Computed values

MnZr₂Hf₆ [P-62m, no. 189], titanium dopant on a zirconium site, 1/6 substitution; r²SCAN; electronic DOS in a window of about ±0.4 eV centered on the Fermi energy 1.075 states/eV per atom
AlSr, (11-20)-oriented slab, ~9 Å thick; optB88-vdW; electronic DOS in a window of about ±0.2 eV centered on the Fermi energy 1.042 states/eV per atom
CdMg₅S₆, (010)-oriented slab, approx. thickness: 11 Å, orientation: {110} (parent cubic basis); r²SCAN; electron affinity χ 3.1 eV
Ga₈P₃As₄Sb [Pm, no. 6], neutral antisite phosphorus on the arsenic sublattice (site 3 of 4), 32-atom supercell, referenced to the pure elements; r2SCAN+SOC; formation energy E_f -0.1 eV
trirutile Ta₂ZnO₆, ruthenium dopant on a zinc site, 1/4 substitution; PBEsol+DMFT; highest long-lived on-site d-electron moment in the paramagnetic (PM) phase 0.047 μB; largest instantaneous d-shell magnetic moment 0.991 μB
CrIr5 [Amm2]; GGA-PBEsol; electronic DOS in a window of about ±0.2 eV centered on the Fermi energy 0.881 states/eV per atom; Voigt–Reuss–Hill shear modulus 178.0 GPa; modulus of elasticity (Hill average) 460.6 GPa; isotropic Poisson ratio (VRH) 0.294; polycrystalline longitudinal sound velocity 5.443 km s⁻¹; polycrystalline transverse sound velocity 2.941 km s⁻¹
cubic Laves phase Co₂Ti, magnesium dopant on a cobalt site, 1/16 substitution; GGA-PBEsol; electronic DOS in a window of about ±0.4 eV centered on the Fermi energy 1.387 states/eV per atom
SnGe₂ [Imma, no. 74], (100) surface plane, 8.4 Å thick hydrogen-passivated film; HSE; computed energy gap 1.3 eV
Sr₃As₂ [Immm, no. 71], (100) surface plane, slab thickness = 9.1 Å; mTASK; computed minimum direct band gap 1.158 eV
Ga₅YLa₄ [P4/mmm, no. 123], (101) surface plane, slab thickness = 10.8 Å; r²SCAN; E_surf 1.2 J/m²
Cu2Al3 [P-3m1], Cd substituting for Al (11-fold site), 1 in 18; GGA-PBEsol; electronic DOS in a window of about ±0.4 eV centered on the Fermi energy 0.268 states/eV per atom
YSi₃ [I4/mmm, no. 139], ruthenium dopant on an yttrium site (17-fold site), 1/8 substitution; HSE; electronic DOS in a window of about ±0.4 eV centered on the Fermi energy 0.296 states/eV per atom
AlNi₃Ca₂Si₄ [P-4m2, no. 115]; r²SCAN; electronic DOS in a window of about ±0.4 eV centered on the Fermi energy 0.406 states/eV per atom
Nb₂SnPtS₈, neutral vacant sulfur site (site 1 of 8) in a sheet, 36 atoms/cell; optB88-vdW; electronic DOS in a window of about ±0.4 eV centered on the Fermi energy 0.329 states/eV per atom
NiRuSc₂ [P4/mmm, no. 123], (110) surface plane, slab thickness = 6.7 Å; DFT-LDA; electronic DOS in a window of about ±0.2 eV centered on the Fermi energy 0.907 states/eV per atom
Sr2CuZn2Sb3 [P63/mmc], neutral Cu-on-Zn antisite, 48-atom cell, from the pure elements; r²SCAN (remark: doubtful); formation energy E_f 0.5 eV
FeSi-type RuSi [P213], Br substituting for Si, 1 in 16; LAK; computed HOMO-LUMO gap 0.000 eV
InTi₂N MAX phase, (11-20) surface plane, slab thickness = 7.6 Å; HSE; electronic DOS in a window of about ±0.2 eV centered on the Fermi energy 0.422 states/eV per atom
VZr₆Sb₂ [P-62m, no. 189]; MACE-MPA-0 (machine-learned potential); heat of formation -0.5 eV per atom
CoSr₂O₂Cl₂ [I4/mmm, no. 139], neutral vacant chlorine site, 35-atom supercell, referenced to the pure elements; GGA-PBEsol; formation energy E_f 3.2 eV
antiperovskite InTi₃N, yttrium dopant on an indium site, 1/8 substitution; HSE; computed HOMO-LUMO gap 0.000 eV
Ru₃CuNi₂Pt₂ [I4mm, no. 107]; r²SCAN; electronic DOS in a window of about ±0.4 eV centered on the Fermi energy 1.410 states/eV per atom; Voigt–Reuss–Hill shear modulus 114.0 GPa; modulus of elasticity (Hill average) 298.4 GPa; maximum phonon frequency at Γ (simulation cell) 232.0 cm-1; mixing energy relative to PtNiCu₂ and PtNiRu₂ in the P4mm structure 117.6 meV per atom; isotropic Poisson ratio (VRH) 0.309
AlCo₅ [P-62m, no. 189]; r²SCAN (remark: doubtful); min. optical phonon freq. at Γ (imag. as negative) 131.6 cm-1
BiGa [P2/m, no. 10]; r²SCAN; computed energy gap 0.0 eV
Zr2NbSe6 [C2/m], sheet, 2 layers; rVV10; electronic DOS in a window of about ±0.2 eV centered on the Fermi energy 0.404 states/eV per atom
PbCdKCs [Ama2, no. 40], barium dopant on a potassium site, with 25% barium; DD-r2SCANH (remark: doubtful); net μ_spin per cell 0.250 μB; max. atomic spin moment m_s 0.010 μB
Au8Cu [I4/mmm]; GGA-PBEsol (remark: without LO-TO splitting); ω_max(Γ) 146 cm-1
Al₉TaTi₂ [Fmmm, no. 69], neutral vacant titanium site, 36 atoms/cell; r²SCAN; mean radial shift ⟨Δr⟩ of the defect's first neighbours (negative if inward) -0.019 Å; largest displacement magnitude among host-lattice atoms 0.143 Å
Ga2Al2PAs3 [Pmm2], neutral As vacancy (site 2 of 2), 32-atom cell, from the pure elements; GGA-PBEsol; formation energy E_f 3.6 eV
InAlAsSb [P3m1], neutral Al-on-Sb antisite, 36-atom cell, from the pure elements; GGA-PBEsol (remark: doubtful); formation energy E_f 2.2 eV
Mo₅Nb [C2/m, no. 12], (010) surface plane, slab thickness = 8.9 Å; HSE03 (remark: doubtful); electronic DOS in a window of about ±0.2 eV centered on the Fermi energy 0.592 states/eV per atom
MoSe3 [Cmcm]; rSCAN (remark: doubtful: it includes the strain energy of another functional's geometry); heat of formation -0.1 eV per atom